First-principles data

According to PBE, Cs2GeCl3I3 (space group R3m) ([0001] axis strained uniaxially by -0.75%) has a ΔE vs. the undeformed cell of 0.094 meV/atom and a σ (uniaxial, tension positive) of -0.090 GPa.
At the Stillinger-Weber (force field) level, ordered CdTe0.25S0.75 (space group P-43m) ([111] axis strained uniaxially by +0.8%) shows a ΔE vs. the undeformed cell of 0.501 meV/atom and a σ (uniaxial, tension positive) of 0.752 GPa.
At the LDA level, Cs2HgF4 (space group I4/mmm) (-1.5% biaxial strain in the (001) plane) shows a ΔE vs. the undeformed cell of 1.879 meV/atom and an average in-plane stress (tensile positive) of -1.001 GPa.
According to LDA, alpha-GeTe ([11-20] axis strained uniaxially by +1%) has a ΔE vs. the undeformed cell of 0.642 meV/atom and a σ (uniaxial, tension positive) of 0.798 GPa.
According to PBEsol, ordered Mg0.5Zn0.5Se (space group R3m) (under uniaxial strain of +1.5% in the [11-20] direction, other dimensions fixed) has a ΔE vs. the undeformed cell of 1.447 meV/atom and a σ (uniaxial, tension positive) of 1.264 GPa.
At the PET-OMat-S (machine-learned potential) level, FePtGe2 (space group P21) (ε_biax = -1.2% in the (001) plane) shows a ΔE vs. the undeformed cell of 1.223 meV/atom and an average in-plane stress (tensile positive) of -1.204 GPa.
At the GFN1-xTB (tight binding) level, ordered Hf0.25Ti0.75O2 (space group Cm) (+2.25% shear, axes [100] and [010]) shows a ΔE vs. the undeformed cell of 0.587 meV/atom and a shear stress of 0.787 GPa.
According to Tersoff (force field), GeSi9 (space group Imm2) (+2.25% shear strain between [100] and [001]) has a ΔE vs. the undeformed cell of 2.233 meV/atom and a shear stress of 1.568 GPa.
According to MACE-MPA-0 (machine-learned potential), NiPt3Pd2Au2 (space group Fmm2) (ε_biax = +1.5% in the (010) plane) has a ΔE vs. the undeformed cell of 6.440 meV/atom and an average in-plane stress (tensile positive) of 4.162 GPa.
At the SevenNet-0 (machine-learned potential) level, CoNi4Si10 (space group R-3m) ([0001] axis strained uniaxially by -0.75%) shows a ΔE vs. the undeformed cell of 0.222 meV/atom and a σ (uniaxial, tension positive) of -0.694 GPa.
At the PET-OMat-S (machine-learned potential) level, alumotantite (AlTaO4) ((100) in-plane biaxial strain of -3%, no out-of-plane cell relaxation) shows a ΔE vs. the undeformed cell of 33.55 meV/atom and an average in-plane stress (tensile positive) of -18.63 GPa.
According to r2SCAN+rVV10, TiPBr (space group P-6m2) (ε_biax = -1.5% in the (0001) plane) has a ΔE vs. the undeformed cell of 5.625 meV/atom and an average in-plane stress (tensile positive) of -2.471 GPa.
According to PBE+D3(BJ), CaH2O2 (space group P-3m1) (ε_biax = +1.5% in the (0001) plane) has a ΔE vs. the undeformed cell of 1.517 meV/atom and an average in-plane stress (tensile positive) of 1.896 GPa.
At the PET-OMAD-S (machine-learned potential) level, a 2D sheet of ordered WSe1.5S0.5 (+2% equibiaxial in-plane strain) shows a ΔE vs. the undeformed cell of 11.77 meV/atom and a mean in-plane 2D stress (positive = tensile) of 2.974 N/m.
At the PET-OMat-S (machine-learned potential) level, TiTaCo2Al8 (space group Imm2) (ε_biax = +1% in the (001) plane) shows a ΔE vs. the undeformed cell of 2.193 meV/atom and an average in-plane stress (tensile positive) of 2.302 GPa.
According to PBE+D3(BJ), a 2D sheet of Bi2Se2Te (-0.75% equibiaxial in-plane strain) has a ΔE vs. the undeformed cell of 0.891 meV/atom and a mean in-plane 2D stress (positive = tensile) of -0.628 N/m.
At the PET-OMat-S (machine-learned potential) level, Nb3W2Mo2 (space group Fmm2) ((001) in-plane biaxial strain of +2.25%, no out-of-plane cell relaxation) shows a ΔE vs. the undeformed cell of 25.29 meV/atom and an average in-plane stress (tensile positive) of 10.08 GPa.
According to PET-OMat-S (machine-learned potential), TaVO5 (space group C2/m) (ε_biax = +2% in the (001) plane) has a ΔE vs. the undeformed cell of 6.953 meV/atom and an average in-plane stress (tensile positive) of 3.406 GPa.
At the PET-OMat-S (machine-learned potential) level, MnCoNi2 (space group Pmmm) (under uniaxial strain of -3.6% in the [100] direction, other dimensions fixed) shows a ΔE vs. the undeformed cell of 9.476 meV/atom and a σ (uniaxial, tension positive) of -7.288 GPa.
According to PBEsol, CoFe3 (space group P4/mmm) (ε_biax = +1.5% in the (001) plane) (remark: doubtful) has a ΔE vs. the undeformed cell of 3.735 meV/atom.
According to PET-OMat-S (machine-learned potential), spinel Y2CdS4 (ε_biax = +1.5% in the (001) plane) has a ΔE vs. the undeformed cell of 2.587 meV/atom and an average in-plane stress (tensile positive) of 1.076 GPa.
At the CHGNet 0.3.0 (machine-learned potential) level, fluorite-type LuH2 (space group Fm-3m) (-1% biaxial strain in the (111) plane) shows a ΔE vs. the undeformed cell of 0.701 meV/atom and an average in-plane stress (tensile positive) of -0.992 GPa.
At the PET-OMat-S (machine-learned potential) level, Be2YN2Cl (space group P-6m2) (ε_biax = -1.6% in the (0001) plane) shows a ΔE vs. the undeformed cell of 6.508 meV/atom and an average in-plane stress (tensile positive) of -5.675 GPa.
According to PET-MAD-S 1.6+D3(BJ) (machine-learned potential), ordered RuGe0.25Si0.75 (space group R3) ((11-20) in-plane biaxial strain of +3.6%, no out-of-plane cell relaxation) has a ΔE vs. the undeformed cell of 38.53 meV/atom and an average in-plane stress (tensile positive) of 12.32 GPa.
According to PET-OMat-S (machine-learned potential), MgPb2S2Se (space group Imm2) (ε_biax = -4.5% in the (001) plane) has a ΔE vs. the undeformed cell of 32.81 meV/atom and an average in-plane stress (tensile positive) of -4.865 GPa.
According to PET-OMAD-S (machine-learned potential), hcp Mg (ε_biax = +2% in the (0001) plane) has a ΔE vs. the undeformed cell of 4.026 meV/atom and an average in-plane stress (tensile positive) of 1.377 GPa.
At the PET-OMAD-S (machine-learned potential) level, Y2HfTiO7 (space group Cm) (-0.5% biaxial strain in the (100) plane) shows a ΔE vs. the undeformed cell of 0.289 meV/atom and an average in-plane stress (tensile positive) of -0.583 GPa.
According to PET-OMat-S (machine-learned potential), A15 V3Ge (space group Pm-3n) (-1.5% biaxial strain in the (001) plane) has a ΔE vs. the undeformed cell of 3.847 meV/atom and an average in-plane stress (tensile positive) of -3.284 GPa.
According to PET-OMat-S (machine-learned potential), TiNiCu (space group I4mm) (-1% uniaxial strain along [110]) has a ΔE vs. the undeformed cell of 1.071 meV/atom and a σ (uniaxial, tension positive) of -2.607 GPa.
At the MACE-MPA-0 (machine-learned potential) level, CaIn2 (space group P63/mmc) (ε_biax = +2.4% in the (0001) plane) shows a ΔE vs. the undeformed cell of 7.482 meV/atom and an average in-plane stress (tensile positive) of 1.727 GPa.
According to PET-MAD-S 1.6 (machine-learned potential), KLaNb2O6 (space group P4/mmm) (+3.6% shear, axes [001] and [100]) has a ΔE vs. the undeformed cell of 3.638 meV/atom and a shear stress of 2.409 GPa.
At the CHGNet 0.3.0 (machine-learned potential) level, a 2D sheet of ordered HfS0.5Se1.5 (+6% equibiaxial in-plane strain) shows a ΔE vs. the undeformed cell of 33.60 meV/atom and a mean in-plane 2D stress (positive = tensile) of 2.364 N/m.